Simulation summary

Q: What does DFT-PBEsol give for BiTaO$_{4}$ (space group C2/c)?
A: The minimum pair distance r$_{min}$ around Bi sites is 2.331 Å.

Q: What does DFT-PBEsol give for Bi (space group C2/m)?
A: The minimum pair distance r$_{min}$ around Bi sites is 3.228 Å.

Q: What does DFT-PBEsol give for NaBiTi$_{2}$O$_{6}$ (space group C2/m)?
A: The minimum pair distance r$_{min}$ around Bi sites is 2.301 Å.

Task: estimate the PBE+D3(BJ) result for α-BiI (initially C2/m, polymorph 2).
Answer: minimum pair distance r$_{min}$ around Bi sites 3.038 Å